Simulation summary

compound  space group  case  method  remark  result
a-HfO2 (6.7 OH/nm²)  -  reaction O-H* + HfCp2Me2 → O-Hf(C5H5)2Me* + CH4 (HfCp2Me2 = bis(cyclopentadienyl)dimethylhafnium) at a full inhibitor layer of trimethoxy(propyl)silane (bound by Si(nPr)(OMe)3 + H* → SiC5H13O2* + CH4O; 2.5 per nm²), 1.19 nm² supercell, gas pressure 10 Pa  transition-state theory on HSE06-D3(BJ)//r2SCAN+rVV10  not checked against measurements; from a constrained structure, not a true saddle; one patch of a glass that a learned potential made; with estimated vibrations  E_a(from adsorbed state, 250 °C) in the Arrhenius rate law 3.70 eV; log10 of the rate constant from the adsorbed state in s⁻¹ at 250 °C -24.4; log10 of the probability of reaction per gas-surface collision at 250 °C -36.3
splitting of Ti(NH2)I4* into TiI4* + NH2* on the mixed nitrogen/titanium-terminated TiN(100) surface  -  -  harmonic transition-state theory on optB88-vdW//rev-vdW-DF2  the same calculation in rev-vdW-DF2 missed its lab check on barriers  log10 of the forward rate coefficient in s⁻¹ at 200 °C -3.3; log10 of the forward rate coefficient in s⁻¹ at 300 °C 0.0; log10 of the forward rate coefficient in s⁻¹ at 400 °C 2.3
MoOCl4-reacted AlN(0001) (N-H* → N-MoOCl3*, HCl byproduct) with an initial termination of NH2 on 3/4 and NH3 on 1/4 of the top Al sites  -  reaction MoOCl3* + H2 → MoHOCl2* + HCl, 1.00 nm² supercell, gas pressure 10 Pa  transition-state theory on ωB97M-V//r2SCAN+rVV10  not checked against measurements; the polar slab has an unscreened field; the precursor's own reaction is doubtful; the reference surface relaxed to a lower form  E_a(from adsorbed state, 250 °C) in the Arrhenius rate law 1.20 eV; log10 of the rate constant from the adsorbed state in s⁻¹ at 250 °C -1.5; log10 of the rate constant of the reverse reaction in s⁻¹ at 250 °C 10.6; log10 of the probability of reaction per gas-surface collision at 250 °C -13.7
free-standing (111) slab of polar orthorhombic (Pca21) ZrO2 with 5 cation layers  -  c as the polar axis, uptake of 1 H2O per surface plus transfer of 1 H⁺ from the positive to the negative surface, cell area 46 Å²  one-shot HSE06 on r2SCAN+rVV10 orbitals and geometries  not checked against measurements; sensitive to the arrangement of H; the k-mesh can miss a band edge  bulk-referenced electron affinity (positive polarization face) 1.99 eV; electron affinity E_vac − E_C (bulk E_C, surface with negative bound polarization charge) 1.97 eV
Pca2_1 ZrO2:Y with 6.25% Y on the cation sublattice and 1.56% compensating plus 3.12% uncompensated V_O on the O sublattice  -  unstressed, disorder represented by a single Zr30Y2O61 quasirandom cell  LDA  not checked against measurements  mean static dielectric constant at fixed strain 25.4; ε_∞ (mean) 5.96; static dielectric constant for E ∥ a (long axis), clamped cell 21.9; static relative permittivity ε_r along the b axis at constant strain 26.8; polar-axis (c) static dielectric constant, strain-clamped 27.5
otherwise H-covered (000-1) surface of 4H-SiC  -  reaction C2H4(g) → C2H4* (addition to dangling bonds; one C atom bonds to each site) at two neighbouring top atoms (bare C and bare C), lateral cell area of 0.98 nm²  rev-vdW-DF2//r2SCAN+rVV10  r2SCAN+rVV10 missed its lab check on barriers; a spin crossing wasn't calculated; its electronic state is in doubt  TS energy vs. separated reactants -0.32 eV; E_a,rev 3.41 eV
Mg solute at the Σ5(310)[001] STGB in fcc Al  -  substitutional at an Al site 3.0 Å from the GB plane, one solute per 1.01 nm²  r²SCAN  this method missed its lab check  E_seg relative to a substitutional site in bulk Al (negative if bound) -0.01 eV
sinoite (Si2ON2)  -  point defect Zn_i  DD-RSH-CAM  -  d_min(Zn–N), q = +2 2.20 Å; d_min(Zn–N), q = +1 2.44 Å; d_min(Zn–O), q = 0 2.56 Å; d_min(Zn–O), q = -2 2.54 Å; d_min(Zn–Si), q = -4 2.54 Å
alpha-quartz SiO2  P3221  Li_i–C_O complex, C1-symmetric defect with net charge -1  r²SCAN  -  average distance between the defect C atom and 3 neighboring Si atoms 1.761 Å; total spin magnetic moment 0 μ_B
hydrogen-passivated Si0.5Ge0.5(100)-2×1 surface (one H on each dimer atom)  -  C atom (in C3H7O; bonded to H, O and 2 C) of reacted acetone (turned into C3H7O (with H from the slab, on Si)), at a coverage of 0.82/nm²  PBEsol ΔSCF on r2SCAN+rVV10 geometries  one random arrangement of the alloy; other products may be lower  C 1s XPS peak position on a binding-energy scale zeroed at the adsorbate-free surface's vacuum level and calibrated with one measured line 290.91 eV
first transition state in the aqueous cleavage of the Si-N bond of Si(OH)3-N(SiH3)2 (a cluster model of silicon nitride) by acid hydrolysis with H3O⁺  -  3 further explicit waters, etchant at 1 mol/L, associative path; at this point: Si-O forms  ωB97M-V/SMD//B3LYP-D4  -  Wiberg bond order (WBO) of the silicon–nitrogen bond to the leaving group 0.51; charge of the central Si in Knizia's intrinsic atomic orbital scheme 1.86 e; IAO partial charge of the leaving nitrogen atom -1.09 e; Wiberg bond index of the forming Si–O bond 0.18
nitrogen substituting for oxygen in amorphous indium gallium zinc oxide (In:Ga:Zn = 2:1:2)  -  O site with d(O–Ga) = 1.94 Å, d(O–Zn) = 1.98, 1.99 Å and d(O–In) = 2.22 Å in the defect-free cell, ε_F at CBM, μ = ½E(N2) and ½E(O2)  r²SCAN  a learned potential made the glass; not checked against measurements, and a related check on crystals missed; one site in one model; includes a lasting rearrangement of the glass  formation energy of the defect in the +1 charge state 5.24 eV
zinc-blende GaAs  F-43m  interstitial Na, charge +1, no free-carrier scattering, 1e20 defects/cm³  HSE06 (partly with r2SCAN force constants) + T-matrix and Boltzmann transport  the same calculation in r2SCAN missed its lab check on dopants that give free carriers; the defect's scattering is probably a little low  mean defect scattering rate of 0.5 THz phonons 0.0091 ns⁻¹; mean defect scattering rate of 1 THz phonons 0.19 ns⁻¹; mean defect scattering rate of 1.5 THz phonons 1.4 ns⁻¹; mean defect scattering rate of 2 THz phonons 16 ns⁻¹; mean defect scattering rate of 3 THz phonons 68 ns⁻¹; mean defect scattering rate of 4 THz phonons 20 ns⁻¹
reactant adduct of the vapor-phase abstraction step Al(CH3)2Cl + CH3 → Al(CH3)2 + CH3Cl  -  spin multiplicity 2  PW6B95-D3(BJ)//ωB97X-D3(BJ)  not checked against measurements  enthalpy relative to the separated reactants at 298 K -33.3 kJ/mol
La2Rh2Cd intermetallic  P4/mbm  r²SCAN geometry  r2SCAN + Boltzmann transport with a constant mean free path  this method missed its lab check  effective carrier density derived from the magnitude of the averaged Hall coefficient at 295 K 1.58 ×10²² cm⁻³; ratio of Hall mobility to mean free path (in nm) at 295 K 1.66 cm² V⁻¹ s⁻¹
the 180° domain wall on (10-10) in wurtzite Ga0.935Sc0.065N  -  the zigzag inversion boundary IDB*, one random arrangement of 216 sites  HSE06 on r2SCAN+rVV10 geometries  not checked against measurements  γ_DW 280 mJ/m²; mean E_b for domain wall motion by one step, wall kept flat 526 mJ/m²
reaction Co(Me-amd)2(g) + AlI3(g) → CoAl(s) + 2 CH3CN(g) + 2 HCN(g) + H2(g) + 3/2 I2(g) + 2 CH4(g)  -  Me-amd: N,N'-dimethylacetamidinate  r2SCAN+rVV10//rev-vdW-DF2  this method missed its lab check, putting depositions too far uphill  reaction energy without zero-point or thermal corrections 4.91 eV; thermodynamic driving force as ΔG of reaction at 200 °C, each gas at 1 bar 0.07 eV; thermodynamic driving force as ΔG of reaction at 300 °C, each gas at 1 bar -0.80 eV; thermodynamic driving force as ΔG of reaction at 400 °C, each gas at 1 bar -1.66 eV
alpha-Ga2O3  -  vacancy on O's site, direction-averaged, at a neutral defect density of 1e20 cm^-3  HSE06 (partly with r2SCAN force constants) + T-matrix and Boltzmann transport  the same calculation in r2SCAN missed its lab check; may not be converged in the phonon mesh; the change in the bonds probably reaches beyond the atoms calculated; a lower structure may have been missed; this charge state may not be the stable one  300 K lattice thermal conductivity with phonon MFPs boundary-limited to 20 nm 5.32 W/(m K); 300 K lattice thermal conductivity with phonon MFPs boundary-limited to 100 nm 7.86 W/(m K); 300 K lattice thermal conductivity with phonon MFPs boundary-limited to 1000 nm 10.9 W/(m K)
amorphous In-Ga-O with In:Ga = 1:5  -  O atom (neighbours Ga at 1.83 Å (which has 4 O), Ga at 1.88 Å (4 O), In at 2.09 Å (4 O); 2.98 Å from the defect) at an O vacancy (charge +1; the missing O was bonded to 1 In and 2 Ga; nearest metals Ga at 1.8 Å, In at 2.0 Å, Ga at 2.5 Å, Ga at 3.4 Å and Ga at 3.5 Å)  HSE06 on r2SCAN geometries  not checked against measurements; a learned potential made the glass  isotropic hyperfine interaction constant of the ¹⁷O nucleus -80.0 MHz; ¹⁷O hyperfine principal value (smallest in magnitude) -68.0 MHz; ¹⁷O HFC tensor principal value of intermediate magnitude -69.0 MHz; ¹⁷O hyperfine principal value (largest in magnitude) -102 MHz
yttrium silicide YSi  Cmcm  point defect N_i  r2SCAN + defect scattering theory  not checked against measurements  direction-averaged residual resistivity per atomic percent in the dilute limit 38.9 μΩ cm per at.%; a-axis residual resistivity per atomic percent in the dilute limit 61.0 μΩ cm per at.%; Δρ_0,b/c in the dilute limit 45.7 μΩ cm per at.%; Δρ_0,c per at.% in the dilute limit 9.97 μΩ cm per at.%
one Ar atom on free-standing graphene with a single C vacancy  -  -  rev-vdW-DF2 on r2SCAN+rVV10 geometries  r2SCAN+rVV10 missed its lab check on the few such cases measured; partly strain, at r2SCAN+rVV10's lattice constant  ΔE_TS for permeation (vs. free gas) 8.73 eV; translocation barrier measured from the physisorption minimum 8.82 eV
atomic O on the Si-terminated C54-TiSi2(111) surface  -  axes a < b < c, 1.5 O atoms/nm², most stable site  rev-vdW-DF2  the clean surface is partly reconstructed  maximum host-atom displacement 0.55 Å; energy penalty for host lattice deformation 0.37 eV
reaction Ir(acac)(CO)2* → Ir(CO)2* + acac* on Al/Ir-terminated IrAl(110)  -  acac: acetylacetonate  r2SCAN+rVV10//rev-vdW-DF2  this method puts whole depositions too far uphill  ΔE_rxn (species adsorbed separately) -0.50 eV
antipolar Pbca polymorph of Hf0.5Zr0.5O2 co-substituted with gadolinium (6.25% of metal sites) and scandium (6.25% of metal sites) and compensated by oxygen vacancies (3.12% of oxygen sites)  -  unstressed, disorder represented by a single Hf14Zr14Gd2Sc2O62 quasirandom cell  r2SCAN+rVV10  not checked against measurements; the polar phase is strongly distorted  energy above the polar orthorhombic phase (Pca2_1) -3.0 meV per formula unit
oxidation of Ge(SiH3)2F–SiH3 (SiGe model cluster) at the Ge–Si bond by CH3COOOH(aq)  -  1 M etchant, +3 explicit H2O, multi-step oxidation  r2SCAN-D4/SMD//B3LYP-D4  this method missed its lab check; the change with temperature is unreliable; ωB97M-V's barriers for Ge and SiGe are far above those from measured etch rates  common logarithm of the transition-state theory (TST) rate per bond per second in 1 molar etchant at 80 °C 2.0
HfO2/Ge(001)  -  O atom (bonded to 3 Hf at 1.98 to 2.15 Å; 6.2 Å into the amorphous HfO2 from the interface) in a stack  PBEsol ΔSCF on HSE06 geometries  atoms' shifts narrowly missed their lab check; one small model of the interface  O 1s core-electron binding energy shift (ΔCEBE), with the a-HfO2 interior average set to zero -0.03 eV; ΔE_B(O 1s, initial state) relative to the amorphous HfO2 interior mean -0.13 eV; O 1s final-state shift vs. the mean BE inside the a-HfO2 layer 0.10 eV
an O vacancy in amorphous In-Ga-Zn oxide (In:Ga:Zn = 3:1:1)  -  mean over samples  r²SCAN  a learned potential made the glass; not checked against measurements  macroscopic migration barrier, highest saddle on the easiest long-range path minus deepest-site energy, q = +2 1.31 eV
hydroxylated α-Al2O3(0001) (15.3 μ-OH nm⁻²) after adsorbing 4.4 HF nm⁻²  -  reaction HF(g) → HF(surface, split or whole), A = 1.37 nm² per surface cell  RPBE//r2SCAN+rVV10  not checked against measurements; a rebuilt layer, which a real surface needn't reach  coverage-averaged reaction energy, 0 → this coverage -1.07 eV; incremental reaction energy, averaged from 2.9 per nm² up to this coverage -1.05 eV
TiAl intermetallic  P4/mmm  carbon interstitial migration, along [001], the slowest diffusion direction  r2SCAN + harmonic transition-state theory  not checked against measurements; run without spin, though r2SCAN would give the crystal moments; reaching this path from the most stable site may cost more  log10 diffusivity (m²/s, T = 100 °C) -41.3; log10 diffusivity (m²/s, T = 400 °C) -25.2; log10 diffusivity (m²/s, T = 800 °C) -17.7; Arrhenius activation energy E_a of diffusion at 400 °C 2.69 eV; log10 of the diffusion pre-exponential factor D_0 (m²/s) at 400 °C -5.1
conversion of adsorbed CH2CHCH and adsorbed oxygen into adsorbed CH2CHC and adsorbed OH on Ir(211)  -  -  optB88-vdW//rev-vdW-DF2  the same calculation in rev-vdW-DF2 missed its lab check; a much lower path may exist  reaction barrier referenced to the separately adsorbed reactants 2.01 eV
isolated neutral F–Re atom pair  -  lowest-lying state found, central collision (b = 0), energy in the centre-of-mass frame  scalar-relativistic MP2  not checked against measurements  apsis of the collision at 300 eV 0.695 Å; apsis of the collision at 1000 eV 0.497 Å; apsis of the collision at 3000 eV 0.3396 Å
zirconium rhodium germanide ZrRhGe  Pnma  after r2SCAN structural relaxation, unit cell with b < a < c  r2SCAN with spin–orbit coupling  -  Sharvin conductance per unit area through the (001) plane 0.454 ×10¹⁵ S/m²; Sharvin conductance per unit area through the (100) plane 0.355 ×10¹⁵ S/m²; Sharvin conductance per unit area through the (010) plane 0.450 ×10¹⁵ S/m²; Sharvin conductance per unit area through the (110) plane 0.432 ×10¹⁵ S/m²; Sharvin conductance per unit area through the (101) plane 0.411 ×10¹⁵ S/m²; Sharvin conductance per unit area through the (011) plane 0.473 ×10¹⁵ S/m²